Formula & Space group & Theory & Computed smallest direct gap [eV] \\
\hline
In4Al3P5As2 & R3m & HSE06 & 1.756 \\